Simulation summary

Task: estimate the r2SCAN+rVV10 result for a top Ti atom (originally bonded to 4 O and 2 F) carrying 2 H (the surface has 2 F fewer) on anatase TiO₂(101) fluorinated to 10.3 F per nm² (A = 1.16 nm² per surface cell) (remark: a state may be metastable).
Answer: atoms-in-molecules (AIM) Bader charge of Ti 2.13 e, Q_Bader(ligands, total) -0.75 e, Ti atom outward displacement -0.20 Å, length of the shortest bond between Ti and a surface atom 1.90 Å and number of remaining Ti–surface bonds 4